Computed values

Compound, Symmetry, System, Method, Remark, Result
cubic C, Fd-3m, "N_C-N_C, charge 0, D3d symmetry, atom: one of the defect's two N, with 3 C as neighbours", r2SCAN, -, largest eigenvalue of the on-site force-constant matrix (all other atoms held fixed) 52.4 eV/Å²; second-largest eigenvalue of the single-atom Hessian (all other atoms frozen) 51.2 eV/Å²; lowest eigenvalue of the single-atom Hessian (all other atoms frozen) 29.7 eV/Å²
rhombohedral AlLaO3, R-3c, "V_Al-H_i, charge -2, C1 symmetry, atom: the defect's H, with 1 O and 4 La as neighbours", r2SCAN, the structure changed as it relaxed, largest eigenvalue of the on-site force-constant matrix (all other atoms held fixed) 42.5 eV/Å²; second-largest eigenvalue of the single-atom Hessian (all other atoms frozen) 1.78 eV/Å²; lowest eigenvalue of the single-atom Hessian (all other atoms frozen) 1.69 eV/Å²; harmonic ZPE(H) − ZPE(D) 84 meV
alpha-quartz GeO2, -, "Hf_Ge-Si_Ge, charge 0, C1 symmetry, atom: the defect's Si, with 4 O as neighbours", r2SCAN, -, largest eigenvalue of the on-site force-constant matrix (all other atoms held fixed) 51.4 eV/Å²; second-largest eigenvalue of the single-atom Hessian (all other atoms frozen) 43.7 eV/Å²; lowest eigenvalue of the single-atom Hessian (all other atoms frozen) 42.7 eV/Å²
ordered Hf0.5Zr0.5O2, Pc, "W_Hf-H_i, polar orthorhombic phase, Hf and Zr in alternate (001) planes, charge -2, C1 symmetry, atom: the defect's H, with 1 W, 2 O, 1 Zr and 1 Hf as neighbours", r2SCAN, -, largest eigenvalue of the on-site force-constant matrix (all other atoms held fixed) 14.4 eV/Å²; second-largest eigenvalue of the single-atom Hessian (all other atoms frozen) 6.40 eV/Å²; lowest eigenvalue of the single-atom Hessian (all other atoms frozen) 2.12 eV/Å²; harmonic ZPE(H) − ZPE(D) 73 meV